{"formula": "OCH3-terminated α-cristobalite SiO2(101) (4.9 OCH3/nm²)", "case": "surface O atom (bonded to C and Si, and to Al of the adsorbate; 0.9 Å below the adsorbate-free surface's top heavy atom) beside reacted AlMe2Cl (split into CH3AlCl (on O) and C2H6 (with CH3 from the slab, with no bond to the surface)), coverage 0.61 per nm²", "xc": "PBEsol ΔSCF on r²SCAN+rVV10 geometries", "remark": "its lab check passed, but had no case like this; other products may be lower", "O 1s BE (vs. E_vac of the adsorbate-free surface, one-point calibration to experiment) [eV]": 538.50, "ΔEB(O 1s) relative to the substrate line [eV]": 1.64}